DFT results

crystal & space group & case & functional & result \\
\hline
HfTiMoO7 & Cmcm & gap: HSE06, wavelength: 589, thickness: 500 & r2SCAN with independent particles and HSE06's gap, at long wavelengths & long-wavelength refractive index (IPA) 2.33; independent-particle birefringence Δn in the long-wavelength limit 0.286 \\
CoAg$_{3}$ intermetallic & P4/nmm & - & r2SCAN & average volume per atom 15.7 Å3/atom \\